r2SCAN ΔSCF on r2SCAN+rVV10 geometries predicts that a surface Rh atom (bonded to 9 Rh, and to C of the adsorbate; 0.1 Å above the adsorbate-free surface's top heavy atom; one of 2 alike) beside reacted Cr(CO)6 (split into C4CrO4 (on Rh) and 2 × CO (on Rh)) on bare (111)-oriented rhodium surface (coverage 1.01 per nm²) (remark: its lab check passed, but had no case like this; other products may be lower) has a binding energy of the Rh 3d5/2 photoemission line (zero at the Fermi level, calibrated using one measured line) of 306.83 eV, a Rh 3d5/2 core-level shift with respect to the substrate line of -0.39 eV, an initial-state part of BE(Rh 3d5/2) − BE(substrate Rh 3d5/2) of -0.52 eV and a final-state relaxation term in BE(Rh 3d5/2) − BE(substrate Rh 3d5/2) of 0.13 eV.